DFT results

Task: estimate the r²SCAN result for a (100) slab of YMgZr3N5 (yttrium magnesium zirconium nitride) (space group C2/m, monoclinic) (slab: large).
Answer: energy of hydrogen adsorption with the regularized-restored SCAN (r²SCAN) functional -0.29 eV

Task: estimate the r²SCAN result for Co2NiPt4Au2 (space group C2/m).
Answer: mass per unit volume 16.97 g/cm³, formation energy with respect to competing phases 132 meV/atom, cohesive energy 4.83 eV per atom and density of states at the Fermi level 0.60 per eV per atom

Task: estimate the r²SCAN result for ordered ZrGa0.5Al1.5 (space group P6_3/mmc, hexagonal).
Answer: incompressibility 121 GPa

Q: What does r²SCAN give for ordered Ge0.5Si0.5O2 (space group C2, monoclinic)?
A: The incompressibility is 42 GPa.

Task: estimate the r2SCAN+rVV10 result for K2Sc6Te9 (space group P-3m1) (remark: the magnetic order is undecided).
Answer: max. atomic moment 0.21 μB, saturation magnetisation μ_0M_s 0.00 T, unsigned degree of spin polarisation at EF 17 % and FM stabilisation energy against the most favourable competing order -2 meV per magnetic atom

Q: What does r²SCAN give for Ce7Y2Pt2Pa2O24 (space group Cm, monoclinic)?
A: The volume per atom is 13.2 Å³ per atom.

Task: estimate the the study of adsorption in HSE06 (starting from r2SCAN's structures) result for a (111) slab of NiBeP (nickel beryllium phosphide) (space group F-43m, cubic).
Answer: HSE06 adsorption energy of Cl -1.15 eV, OH adsorption energy (HSE06) -0.63 eV and HSE06 adsorption energy of Cl relative to that of OH -0.52 eV

Task: estimate the r2SCAN+D4 result for the (111) surface of BiCu2SbS4 (space group Cm).
Answer: surface energy γ 0.42 J m-2

Q: What does r²SCAN give for Ni6GaGe2Sb (space group Pmc21)?
A: The net spin moment is 0.00 μB per atom.

Task: estimate the r2SCAN+rVV10 result for Ga3SbBr6 (space group P21).
Answer: incompressibility 11 GPa

Q: What does r²SCAN give for the H_i defect in TiNbC2 (titanium niobium carbide) (space group R-3m, rhombohedral)?
A: The binding energy Eb of one inserted H atom is -1.27 eV, the excess volume of the cell with one added H atom over the pristine cell is 2.7 Å³ and the change in total magnetic moment of the cell on adding one H atom is 0.00 μB.

Task: estimate the r2SCAN+rVV10 result for BaLaYSnOS (space group P4/nmm).
Answer: incompressibility 65 GPa

Q: What does r²SCAN give for the (111) surface of Ta2Ga3Ge (space group Amm2)?
A: The surface energy γ is 1.75 J m-2.

Task: estimate the r²SCAN result for a (001) slab of wollastonite-2M (CaSiO3).
Answer: ionization potential 6.09 eV

Task: estimate the r²SCAN result for SrCa3Ti4O12 (strontium calcium titanium oxide) (space group Pm, monoclinic).
Answer: ΔEf -3.44 eV per atom

Q: What does r²SCAN give for Nb3Os2Ir3 (space group P42/n)?
A: The ΔEf is -0.37 eV per atom.